We ran r2SCAN on r2SCAN+rVV10 geometries on a surface W atom (bonded to 10 W, and to F of the adsorbate; 0.1 Å above the adsorbate-free surface's top heavy atom; one of 2 alike) beside adsorbed atomic F on bare W(110) surface (coverage 0.88 per nm²) and found that its Bader charge of W (ground state) is 0.24 e and its Bader charge of W (with the core hole, counting its charge) is -0.30 e.
We ran DFT-r2SCAN on W diffusion by exchange with a vacancy in NiSi (space group Pnma, #62) (on Ni's site, paired with a vacancy of Ni, axes b < a < c) and found that its Bader charge of W (at the transition state) is 0.23 e, its magnetic moment of W (at the transition state) is 0.0 μB, its relaxation volume (at the transition state) is 2.8 Å³, its shortest W-Si distance (at the transition state) is 2.35 Å and its shortest W-Ni distance (at the transition state) is 2.79 Å.